Simulation summary

* surface step Al(CH$_3$)$_2$Cl(ads) → Al(CH$_3$)Cl(ads) + CH$_3$(ads) on Al/Ni-terminated NiAl(110) with a preadsorbed PF$_3$ coverage of 3.2 nm⁻², 0.94 nm² surface supercell: harmonic transition-state theory on RPBE//rev-vdW-DF2 (remark: may be too fast, as any rise to the separated fragments isn't counted) log10 of the reaction probability per collision from the gas (300 °C, if the layer doesn't block it) -17.6
* elementary step AlHCl* → AlCl* + H* at the Al/Ru-terminated (110) surface of RuAl: rev-vdW-DF2 Al-H distance in the transition state (breaking bond) 2.45 Å, magnitude of the transition state's imaginary frequency (rigid slab) 355 cm-1, net Bader charge on the adsorbate in the transition state 0.75 e, zero-point correction to the forward barrier -0.04 eV
* GaN, missing gallium atom adjacent to a scandium dopant on a gallium site, charge -1, spin 1, about Cs symmetry, nucleus: N with 3 Ga at 1.92 to 1.93 Å, with the most spin, mean of 2 alike: r²SCAN on HSE06 geometries (remark: in a test radical the isotropic part was over 25% off the all-electron value) isotropic ¹⁴N hyperfine coupling a 30.2 MHz, axial ¹⁴N hyperfine coupling b (A∥ = a + 2b) 18.3 MHz
* shorted metal-ferroelectric-metal structure of Pca2_1 HfO$_2$(001) with Re(0001) as top and bottom electrodes, abrupt-interface single-domain slab with 8 cation planes, film lattice imposed in plane on hcp Re, zero of polarization at cubic fluorite: LDA on r²SCAN+rVV10 geometries (remark: the same calculation in HSE06 missed its lab check; the electrode is strained by up to 5.3%) electron barrier (interface that the polarization points away from) 1.18 eV, electron barrier (interface that the polarization points toward) 2.41 eV, hole barrier (interface that the polarization points away from) 3.20 eV, hole barrier (interface that the polarization points toward) 1.97 eV
* elementary step *N$_2$H$_4$ → 2 *NH$_2$ on Ir(211) in the presence of 9.1 preadsorbed NH species per nm², 1.09 nm² surface supercell: harmonic transition-state theory on r²SCAN+rVV10//rev-vdW-DF2 (remark: the same calculation in rev-vdW-DF2 missed its lab check on clean surfaces' barriers; the layer rearranges into a higher form than its reference, and a lower one may exist; the barrier may be too high, as the path starts above the reactants' lowest state; the saddle has no imaginary mode on a rigid slab; the barrier may be too low, as DFT didn't follow the whole path) log10 of the backward rate constant in s⁻¹ (300 °C, per site at unit coverages) -6.3
* amorphous InGaZnO_x (In/Ga/Zn molar ratio 2/3/1), In atom (bonded to 4 O; 3.83 Å from the defect) at interstitial H (charge -1; as a hydroxyl; nearest metals Ga at 2.3 Å, Zn at 2.5 Å, Zn at 2.8 Å, Ga at 2.9 Å and In at 2.9 Å): r2SCAN (remark: not checked against measurements; a learned potential made the glass; it may ionize in a larger cell; metals trap two of the electrons, and in HSE06 such forms are almost never as stable as charge +1; without the cell's charged background, about 0.2 eV higher per unit of positive charge; with the core hole its sign may differ) initial-state In 1s binding-energy shift (relative to its element's mean in the defect-free film) -0.24 eV, initial-state In 1s binding-energy shift (relative to the same atom without the defect) 0.03 eV
* In-Ga-O in the amorphous phase (In:Ga at. ratio 1:5), O atom (neighbours Ga at 1.90 Å (which has 4 O), Ga at 1.93 Å (4 O), Ga at 1.97 Å (4 O); 1.5 Å from the defect) at an O vacancy (charge +2; the missing O was bonded to 3 Ga; nearest metals Ga at 1.4 Å, Ga at 2.2 Å, Ga at 2.4 Å, Ga at 3.4 Å and Ga at 3.5 Å): LAK on r²SCAN geometries (remark: such values missed their lab check; a learned potential made the glass; the structure isn't a minimum in HSE06; includes a lasting rearrangement of the glass) quadrupole coupling C_Q of ¹⁷O 4.51 MHz, field-gradient asymmetry η 0.38
* C replacing O, plus added H, near the interface of an amorphous Al$_2$O$_3$ layer on amorphous In$_3$GaZn$_2$O$_8$, distance from interface 1 into the amorphous In$_3$GaZn$_2$O$_8$: 2.3 Å: HSE06 (remark: one site in one model; its depth differs with its charge; this method missed its lab check) isotropic Zn-67 hyperfine coupling of the atom with the most spin (charge state +2) 243.0 MHz
* oxygen vacancy with an added hydrogen atom near the interface of amorphous SiO$_2$ deposited on β-Ga$_2$O$_3$($\bar{2}$01), 1.0 Å into β-Ga$_2$O$_3$ from interface 1: r2SCAN (remark: one site in one model; the passivant doesn't stay bonded at the defect; an unsure charge correction; its depth differs with its charge; the same calculation in HSE06 missed its lab check) transition level above valence band of β-Ga2O3 (+3/+1) 1.90 eV
* In-Zn-O in the amorphous phase (In:Zn at. ratio 1:2), O atom (bonded to 2 In and 2 Zn; 3.74 Å from the defect) at interstitial H (charge +1; as a hydroxyl; nearest metals Zn at 2.5 Å, In at 2.6 Å, Zn at 2.6 Å, Zn at 2.6 Å and In at 3.0 Å): HSE06 on r²SCAN geometries (remark: such values missed their lab check; a learned potential made the glass; includes a lasting rearrangement of the glass) quadrupole coupling C_Q of ¹⁷O -3.00 MHz
* Ga-Zn-O in the amorphous phase (Ga:Zn at. ratio 1:1), O atom (bonded to 2 Ga and 1 Zn at 1.83 to 1.98 Å), quenched, defect-free, sample ID 7: LAK on r²SCAN geometries (remark: such values missed their lab check; a learned potential made the glass) quadrupole coupling C_Q of ¹⁷O 5.07 MHz
* Si–N bond scission by NH$_4$⁺/HF$_2$⁻ in water for the Si(NH$_2$)$_2$F-NHSiH$_3$ cluster model of silicon nitride, associative mechanism, not the lowest pathway located, 3 additional explicit waters, preformed etchant complex at 1 mol/L: LC-ωPBE-D3(BJ)/SMD//B3LYP-D4 (remark: this method missed its lab check; ωB97M-V's Si-N barriers are far below those from measured etch rates) Gibbs energy barrier at 25 °C (largest rise from the reactants or any minimum reached first) 60.0 kJ/mol
* reaction Cu(Me-amd)* → Cu(CH3NC(CH3)NCH2)* + H* on Al/Cu-terminated η2-CuAl(001) (axes b < c < a), Me-amd: N,N'-dimethylacetamidinate: optB88-vdW//rev-vdW-DF2 (remark: the same calculation in rev-vdW-DF2 missed its lab check; the barrier may be too low, as DFT didn't follow the whole path) activation barrier from the adsorbed reactant 1.48 eV, energy of the transition state relative to the gas-phase reactant -3.12 eV
* clean (110) surface of InP, neutral Ge atom on In's site, surface cell area 1.47 nm²: HSE06-D3(BJ)//r²SCAN+rVV10 (remark: r2SCAN+rVV10 missed its lab check; may include the trapping of the dopant's carrier) segregation energy from the sixth atomic layer to the top atomic layer (negative if favourable) -0.80 eV, segregation energy from the sixth atomic layer to the second atomic layer (negative if favourable) -0.30 eV, segregation energy from the sixth atomic layer to the third atomic layer (negative if favourable) -0.09 eV, segregation energy from the sixth atomic layer to the fourth atomic layer (negative if favourable) -0.01 eV
* polar orthorhombic (Pca21) HfO2 with Sc on 6.25% of the cation sites and W on 3.12% of the cation sites, stress-free, one quasi-random Hf29Sc2WO64 cell, uniform polarization reversal through the tetragonal structure: r2SCAN (remark: not checked against measurements) switching barrier 76.7 meV per formula unit, energy of the reversed state relative to the start, with the dopants left in place -2.0 meV per formula unit, spontaneous polarization (half the charge switched along c) 51.7 μC/cm²
* homogeneous gas reaction in which ZrCl$_4$ and In(CH$_3$)$_3$ swap ligands to yield Zr(CH$_3$)Cl$_3$ and In(CH$_3$)$_2$Cl: ωB97X-D3(BJ) Zr-Cl distance (reacting bond in the first reactant) 2.31 Å, Zr-Cl Mayer bond order (reacting bond in the first reactant) 1.12, Hirshfeld charge on the Zr in the first reactant 0.63 e, In-C distance (reacting bond in the second reactant) 2.15 Å, In-C Mayer bond order (reacting bond in the second reactant) 1.03, Hirshfeld charge on the In in the second reactant 0.60 e